Calculated properties

## ZrSi [Cmcm], interstitial N
r2SCAN + defect scattering theory results
remark: not checked against measurements; another form has nearly the same energy
orientationally averaged specific residual resistivity (dilute limit): 47.6 μΩ cm per at.%
Δρ0,a/c in the dilute limit: 62.9 μΩ cm per at.%
Δρ0,b/c in the dilute limit: 47.8 μΩ cm per at.%
out-of-plane (c-axis) residual resistivity per at.%, dilute limit: 32.1 μΩ cm per at.%